Simulation summary

kesterite CuAgZnSnSe$_{4}$ by PET-OMat-S (machine-learned potential) → enthalpy of formation -0.4 eV per atom
Ga$_{2}$Ge$_{2}$TeS (P2/m) by rVV10 → enthalpy of formation -0.3 eV per atom
Tl$_{4}$Pt$_{2}$S$_{2}$TeSe (Cm) by r2SCAN → enthalpy of formation -0.4 eV per atom
MgBeSn$_{2}$As$_{4}$ (I-4) by LDA (remark: doubtful: it includes the strain energy of another functional's geometry) → enthalpy of formation -0.2 eV per atom
WMo$_{2}$Ru$_{5}$ (Fmm2) by PET-OMAD-S (machine-learned potential) → enthalpy of formation 0.0 eV per atom
Mg$_{2}$NiN$_{2}$ (C2/m) by SevenNet-l3i5 (machine-learned potential) → enthalpy of formation -0.4 eV per atom
C40 chromium disilicide by SevenNet-l3i5 (machine-learned potential) → enthalpy of formation -0.4 eV per atom [lab value: formation enthalpy = -24 kcal/mol (C40)]
Ti3Ir2Si3 (P-62m) by r2SCAN → enthalpy of formation -0.8 eV per atom
Nb$_{4}$W$_{5}$ (P-3m1) by PET-OMat-S (machine-learned potential) → enthalpy of formation 0.0 eV per atom
VPtAl2 (P4/mmm) by r2SCAN-L → enthalpy of formation -0.6 eV per atom
MgScCu$_{2}$ (Fm-3m) by OFR2 → enthalpy of formation -0.2 eV per atom
SnGeSeTe (P4mm) by LDA → enthalpy of formation -0.2 eV per atom
Na2ZnSnSe4 (I-42m) by PET-OMat-S (machine-learned potential) → enthalpy of formation -0.7 eV per atom
Ti$_{3}$SiN$_{2}$ (P6$_{3}$/mmc) by MS-PBEl (remark: doubtful: it includes the strain energy of another functional's geometry) → enthalpy of formation -1.3 eV per atom
LaAgZnSb2 (P3m1) by PBEsol → enthalpy of formation -0.5 eV per atom
V5Ge (Cmmm) by r2SCAN+D3(BJ)-ATM → enthalpy of formation -0.2 eV per atom
LaIrSiC (P4/nmm) by OFR2 → enthalpy of formation -0.7 eV per atom
ZrSnO$_{4}$ (I-4m2) by LDA (remark: doubtful: it includes the strain energy of another functional's geometry) → enthalpy of formation -2.8 eV per atom
SrTiSi2O7 (Cmcm) by r2SCAN → enthalpy of formation -3.2 eV per atom
Co$_{4}$Hf$_{3}$V (Im-3m) by RPA@PBEsol (remark: doubtful: it includes the strain energy of another functional's geometry) → enthalpy of formation -0.2 eV per atom
TiNiCu (Cmcm) by PBEsol → enthalpy of formation -0.3 eV per atom
Cs$_{3}$KAg$_{2}$Sb$_{2}$ (Pm) by LDA (remark: doubtful: it includes the strain energy of another functional's geometry) → enthalpy of formation -0.4 eV per atom
NbGaCl$_{6}$ (R-3) by PBEsol → enthalpy of formation -1.2 eV per atom
Sn$_{5}$Ge$_{4}$Pb$_{3}$ (P3m1) by HSE06 (remark: doubtful: it includes the strain energy of another functional's geometry) → enthalpy of formation 0.2 eV per atom